Calculated properties

PaNi3 [P6_3/mmc] / r²SCAN / calculated density 11.92 g/cm^3 / energy relative to the most stable decomposition products 25 meV atom⁻¹ / atomisation energy per atom 5.45 eV/atom / DOS at EF 0.39 per eV per atom
Cu3Co2AlO6 [P-3m1] / r²SCAN+U, of the electrons alone, at long wavelengths / refractive index (RI) 2.597 / linear birefringence 0.328
GaSiTe2 [P3m1] / r²SCAN+D4 / net spin moment 0.00 μB per atom
RbGaSb4 [Pnma], temperature: 300, bands: hse06, carriers: holes, doping: 19 / strained cells' stresses (r²SCAN+rVV10) / longitudinal elastic modulus (AMSET input) 50 GPa
CaVO3 [Pnma] / HSE06, on the structure from r²SCAN+U / optical permittivity ε_opt 3.48
Si3As4O12 [C2] / r²SCAN+rVV10 / net spin moment 0.00 μB per atom
Pd7Se2 [P21/c] / r²SCAN / net spin moment 0.00 μB per atom
La2Si2As2P3H [P2_1], temperature: 300 / Boltzmann equation in r²SCAN / mean κ_lat at room temperature obtained by solving the phonon Boltzmann equation with r2SCAN force constants 5.10 W/(m K) / lattice thermal conductivity along the least conductive direction at room temperature (BTE, r2SCAN) 2.31 W/(m K) / ratio of largest to smallest principal lattice thermal conductivity at room temperature from the phonon Boltzmann equation at the r²SCAN level 3.33 / average frequency-normalised phonon linewidth at room temperature (Boltzmann transport, r2SCAN) 0.92 % / proportion of κL due to wave-like phonon tunnelling at room temperature (Boltzmann equation, r2SCAN) 3.70 %
Ti3Co2Cu2Sb4 [P-4m2] / r²SCAN / K0 119 GPa
Fe2W3O8 [Cc] / r²SCAN+U / net spin moment 0.00 μB per atom
Al2Zr2GeO6(BO3)2 [C2] / r²SCAN / shear modulus of elasticity 118 GPa / modulus of elasticity in tension 300 GPa
ScIn3Ti2Se10 [C2/m] / r²SCAN+rVV10 / atomic volume 24.4 Å³/atom
BeP2 [P41212] / HSE06 / calculated band gap Eg 2.08 eV
TiCd2Sb [P4/nmm] / r²SCAN, for the best-conducting or the mean polarisation (remark: above a zero of ε1 at 1.35 eV that is too damped to count) / lowest plasmon resonance energy (max-conductivity or avg. polarization) 12.95 eV
Pt2Sn2SeS [P21] / r²SCAN / heat of formation -0.64 eV/atom
GaSiAsSe [R3m], carriers: holes / full matrix elements in PBEsol, on HSE06's bands / μh from full matrix elements 320 cm² V⁻¹ s⁻¹
Nb2ZnAl5 [P4/mmm], (101) surface / r²SCAN / vacuum work function 4.49 eV
Al2Ge2O7 [P-1] / DD-r²SCANH with spin-orbit coupling / DD-r²SCANH direct–fundamental gap difference Eg,dir − Eg 0.02 eV
ScSbO4 [P2/c] / r²SCAN / αV/3 at room temperature (r2SCAN, full QHA) 4.5 ppm/K / proportion of the positive part of the thermal expansion coefficient α at room temperature cancelled by phonons with Grüneisen parameter γ < 0, from the r2SCAN functional 4 % / phonon thermal conductivity divided by linear expansion coefficient at room temperature from r2SCAN 3.54 MW/m
SrV4O9 [P4/n], temperature: 300 / Boltzmann equation in PET-OMat, on a structure that the potential relaxed and DFT didn't (remark: without scattering by spins) / direction-averaged lattice thermal conductivity at room temperature from the phonon BTE with a machine-learning interatomic potential 4.65 W/(m K) / κph at room temperature along the most thermally conductive direction, from the BTE using a machine learning potential (MLP) 5.61 W/(m K) / smallest principal value of the MLIP-based BTE lattice thermal conductivity tensor at room temperature 2.73 W/(m K) / κph anisotropy ratio (max/min, 300 K, MLFF + BTE) 2.05 / average lattice thermal conductivity without isotope scattering at room temperature from the Boltzmann transport equation with a machine-learned interatomic potential 4.66 W/(m K) / MLIP lattice thermal conductivity in the a direction at room temperature from the phonon BTE 5.61 W/(m K)
Mn5FeBi6 [R-3] / r²SCAN / net spin moment 1.88 μB per atom
MnSc4Zr3N8 [R-3m], wavelength: 633, thickness: 10 / r²SCAN, from the optical spectrum / plasma frequency ωp of the free electrons 4.36 eV
Tl2PbTeCl2 [I4/mmm] / r²SCAN+rVV10 / heat of formation -0.92 eV/atom
pyrite-type cadmium peroxide / PBEsol / net spin moment 0.00 μB per atom